DFT (PBE) predicts that GeC (Pm) (-0.5% uniaxial strain along [100]) has a d_max from Ge to its first coordination shell of 2.238 Å.
DFT (PBEsol) predicts that Pb₂SbNbO₆ (No. 25) has an atomic volume of 16.3 Å^3/atom.
DFT (PBE) gives TaNbO₅ (No. 6) (+3% (001) biaxial strain, out-of-plane dimension fixed) (remark: doubtful) a direction-averaged hole mass mh (harmonic mean) of 2.215 m_e.
GW (G₀W₀@PBE) gives α-CsCl (biaxial ε∥ = +0.75%, (111) plane) a calculated min. direct gap of 7.871 eV. When unstrained CsCl (Pm-3m) is measured, the band gap is 8.3 eV.